DFT results

With SevenNet-0 (machine-learned potential), we obtain for HgAlTeI (P3m1) (remark: doubtful: it relaxed to a cell whose proportions differ from the given one's by over 8%) an E<sub>form</sub> of -0.4 eV per atom.

Calculations on Li<sub>2</sub>ZrI<sub>6</sub> (R-3) with DFT (LDA) yield an E<sub>form</sub> of -1.6 eV per atom.

Calculations on SrMgO<sub>2</sub> (P4/nmm) (lattice fixed to that of BaMgO<sub>2</sub>) with AK13 yield a calculated E<sub>g</sub>^dir of 4.630 eV.

With DD-r²SCANH, we obtain for K<sub>2</sub>SrOsO<sub>6</sub> (Fm-3m) a calculated E<sub>g</sub>^dir of 2.983 eV.